DFT results

We ran r2SCAN+rVV10 on the (100) Bi2O5Te surface (Aem2, no. 39) (outermost layer 2 O, subsurface Bi, from the bulk band edges) and found that its ionization energy is 5.6 eV.
We ran r2SCAN with HSE06 band edges on a nitrogen-for-oxygen substitution (N_O) in strontium metasilicate (Pm-3m, no. 221) and found that its full width at half maximum of the emission band at 300 K for electron capture at charge 0 is 0.78 eV.
When RbZn4B3O9 (P2/c, no. 13) is calculated with DFT-r2SCAN, the minimum B–O interatomic distance is 1.34 Å, the minimum Zn–O interatomic distance is 1.90 Å and the minimum Rb–O interatomic distance is 2.99 Å.
When the (110) SnPtTe surface (P213, no. 198) (outermost layer 2 Te, subsurface Pt2SnTe and, on the other side, outermost layer Pt2SnTe, subsurface 2 Sn) is calculated with DFT-r2SCAN, the average surface energy is 1.03 J/m^2 and the average tensile surface stress (τ11 + τ22)/2 is 0.0 N/m.